{"formula": "interstitial C atom at the NiAl(110) / N-terminated wz-AlN(000-1) coincidence heterointerface", "case": "0.93 nm² of interface per solute atom, surface cell ratio 8:11, relative rotation 12.4°, residual AlN strain 3.7% / -2.7%", "xc": "r2SCAN", "remark": "not checked against measurements; an idealized interface, with no sites tried inside the AlN; the conductor would break within itself first; includes a transfer of charge that parted faces wouldn't have", "free-surface segregation energy from an interstitial site in bulk NiAl (negative if bound) (solute on the AlN fracture surface) [eV]": -4.67}